hexagonal CsAcSe2 (P6_3/mmc, hexagonal), constrained to the CsAcS2 lattice | DFT (r2SCAN) | static dielectric constant ε0: 9.6
rhombohedral RbInC2O6 (R-3, rhombohedral) | DFT (PBEsol) | static dielectric constant ε0: 7.4